First-principles data

Q: What does r²SCAN give for CoPd2TlH (P4/mmm) (no spin)?
A: The density is 12.46 g/cm3, the cohesive energy Ec is 3.35 eV per atom and the N(EF) is 0.997 per eV per atom.

Q: What does r²SCAN give for theta-aluminum oxide?
A: The density is 3.62 g/cm3 and the cohesive energy Ec is 6.43 eV per atom.
In the lab, it shows a density of 3.56 g/cm³ (θ, 293 K). In the lab, Al2O3 (hexagonal, R-3c) shows a cohesive energy of 6.342 eV per atom (0 K).

Q: What does r²SCAN give for orthorhombic Zn₃IrU₂ (#63)?
A: The density is 12.40 g/cm3, the signed distance to the hull of all other phases (positive above) is 117 meV atom⁻¹, the cohesive energy Ec is 3.99 eV per atom and the N(EF) is 0.86 per eV per atom.

Task: estimate the GGA-PBEsol result for monoclinic Co₄CrTi₃Si₄ (#6).
Answer: density 6.13 g/cm3, signed distance to the hull of all other phases (positive above) 26 meV atom⁻¹ and N(EF) 0.74 per eV per atom

Task: estimate the r²SCAN result for rhombohedral Cs₇CNBr₆ (#146).
Answer: density 4.22 g/cm3, signed distance to the hull of all other phases (positive above) 22 meV atom⁻¹ and cohesive energy Ec 3.37 eV per atom

Task: estimate the r²SCAN result for Ta5Te (P4/mmm) (no spin).
Answer: density 11.40 g/cm3, cohesive energy Ec 6.97 eV per atom and N(EF) 0.682 per eV per atom

Q: What does r²SCAN give for cubic Fe₄ZrHf (#216)?
A: The density is 9.29 g/cm3, the signed distance to the hull of all other phases (positive above) is 3 meV atom⁻¹, the cohesive energy Ec is 5.34 eV per atom and the N(EF) is 0.55 per eV per atom.

Task: estimate the r2SCAN+D4 result for trigonal Cd₂SeI₂ (#164).
Answer: density 6.05 g/cm3